At the OFR2 level, Ni$_2$Pd$_2$Fe$_6$CoMn (Pm) shows a net magnetic moment of 1.86 μB per atom.